Calculated properties

[LAK ΔSCF on r²SCAN geometries] amorphous InGaZnO_x (In/Ga/Zn molar ratio 2/1/3), In atom (neighbours O at 2.14, 2.19, 2.21 and 2.27 Å; H at 1.84 Å; nearest metal Ga at 3.13 Å; 1.84 Å from the defect) at an O vacancy holding one H (charge +1; as H on metal; the missing O was bonded to 2 In, 1 Ga and 1 Zn; nearest metals In at 2.1 Å, In at 2.3 Å, Ga at 2.3 Å, Zn at 3.0 Å and Zn at 3.4 Å) (remark: not checked against measurements; a learned potential made the glass; without the cell's charged background, about 0.2 eV higher per unit of positive charge): ΔBE(In 3d) relative to the In mean in the defect-free film = 0.24 eV